r2SCAN gives the point defect B(P) in zinc-blende indium phosphide (in the q = -2 charge state) a d_B–In (4 nearest In) of 2.26 Å and a B–In stretching force constant for the 4 nearest In neighbors of 7.4 eV/Å².
HSE06 gives the point defect B(i) in bixbyite indium(III) oxide (space group Ia-3, #206) (in the q = +3 charge state) a distance between B and its 2nd closest neighboring In atom of 2.70 Å and a bond-stretching force constant between boron and its 2nd closest indium atom of 4.9 eV/Å².